Simulation summary

At the vdW-DF-C09 level, Ge2O8SiSn (Imm2) (at 12 GPa) shows a direction-averaged hole mass mh (harmonic mean) of 1.275 m0. At the DFT (PBEsol) level, K2NiF4-type strontium orthotitanate (at 8 GPa) shows a direction-averaged hole mass mh (harmonic mean) of 1.402 m0. According to DFT (LDA), Pt2S6Sn (P-31m) (+1% biaxial strain in the (0001) plane) has a direction-averaged hole mass mh (harmonic mean) of 0.674 m0. At the DFT (r2SCAN) level, Bi2NiO6Sn (R3) (remark: doubtful) shows a direction-averaged hole mass mh (harmonic mean) of 4.000 m0. At the DFT (PBE) level, Sc2InAlO6 (R3) (remark: doubtful) shows a direction-averaged hole mass mh (harmonic mean) of 1.924 m0. According to DFT (PBEsol), GeO7Sc2Si (Cm) (+1.6% biaxial strain in the (001) plane) (remark: doubtful) has a direction-averaged hole mass mh (harmonic mean) of 2.817 m0. At the LAK level, ordered Mg0.25Zn0.75O (Pmm2) (remark: doubtful) shows a direction-averaged hole mass mh (harmonic mean) of 0.789 m0. According to DFT (LDA), PaOBr3 (C2/m) (remark: doubtful) has a direction-averaged hole mass mh (harmonic mean) of 2.107 m0. At the PBE+D3 level, LiAlBr4 (P-4m2) shows a direction-averaged hole mass mh (harmonic mean) of 0.502 m0. According to DFT (PBE), ZrOSe (P-4m2) (on the lattice of ZrOS) (remark: doubtful: it relaxed to a cell whose proportions differ from the given one's by over 8%) has a direction-averaged hole mass mh (harmonic mean) of 0.510 m0. At the TPSS level, Hf3ZrO8 (P-4m2) (remark: doubtful) shows a direction-averaged hole mass mh (harmonic mean) of 1.237 m0. At the PBE+D3(BJ) level, Ga3LuO6 (Cm) (remark: doubtful) shows a direction-averaged hole mass mh (harmonic mean) of 0.905 m0. According to DFT (PBEsol), Ge2HfO8Si (Cmmm) (+3.6% uniaxial strain along [010], other dimensions held) has a direction-averaged hole mass mh (harmonic mean) of 1.892 m0 and an axial stress under uniaxial loading (tensile positive) of 15.38 GPa. According to DFT (PBE), a two-dimensional crystal of ordered Sn0.75Ge0.25S2 has a direction-averaged hole mass mh (harmonic mean) of 0.439 m0. According to r2SCAN+D3(BJ), Bi2S3Sb2Te3 (R3m) has a direction-averaged hole mass mh (harmonic mean) of 0.424 m0. At the DFT (PBEsol) level, SnSiO4 (F-43m) (remark: doubtful) shows a direction-averaged hole mass mh (harmonic mean) of 2.526 m0. At the DFT (LDA) level, MgPbS5Zn3 (R3m) (on the lattice of MgCdZn3S5) shows a direction-averaged hole mass mh (harmonic mean) of 1.019 m0. According to GLLB-SC, bismuth titanate (Bi4Ti3O12) (C2/m) has a direction-averaged hole mass mh (harmonic mean) of 1.774 m0. According to GLLB-SC, CLi (Immm) (+2% biaxial strain in the (001) plane, other dimensions held) (remark: doubtful) has a direction-averaged hole mass mh (harmonic mean) of 2.294 m0. At the DFT (PBE) level, lutetium tantalate (LuTaO4) (P-4m2) shows a direction-averaged hole mass mh (harmonic mean) of 1.467 m0. At the revPBE+D3 level, ordered AlP0.25Sb0.75 (Pmm2) (+1% biaxial strain in the (001) plane) (remark: doubtful) shows a direction-averaged hole mass mh (harmonic mean) of 0.356 m0. At the DFT (r2SCAN) level, CuH2NaS2 (Pccm) (-0.5% biaxial strain in the (010) plane) (remark: doubtful) shows a direction-averaged hole mass mh (harmonic mean) of 1.569 m0. According to DFT (PBE), AlGa2N4Y (R3m) (remark: doubtful) has a direction-averaged hole mass mh (harmonic mean) of 0.550 m0. According to LAK, Ca4O6Pd (R-3c) (remark: doubtful) has a direction-averaged hole mass mh (harmonic mean) of 2.105 m0.